First-principles data

| Compound | Case | Theory | Remark | Result |
|---|---|---|---|---|
| one Cl atom replacing one O atom in a-InGaZnO4 at a reduced density of 5.53 g/cm³ | nearest neighbors of the original O atom: Zn (2.07 Å), In (2.09 Å), In (2.15 Å), Zn (2.17 Å) | HSE06 (relaxed in HSE06) | a learned potential made the glass; not checked against measurements; one site in one model | energy of reaction of ½Cl2 with the oxygen vacancy of charge 0 to give a filled site of charge +1 (Fermi level at the bottom of the conduction band, negative if energetically favourable) -1.44 eV; energy of reaction of ½Cl2 with the oxygen vacancy of charge +2 to give a filled site of charge +1 (Fermi level at the bottom of the conduction band, negative if energetically favourable) -1.81 eV |
| Co(0001) (clean) | band of the wag of CH2 bonded to C and S (mixed with the rock of CH3 bonded to C; one mode per cell) at the reacting site after the step EtSH → SEt* + H* (EtSH dissociates at a bond to H), slab model with a cell area of 0.8 nm² | r2SCAN+rVV10 | such values missed their lab check in r2SCAN+rVV10; the product may have lower forms | harmonic vibrational wavenumber ν̃ 1240 cm^-1; ν̃_harm with H replaced by ²H 983 cm^-1 |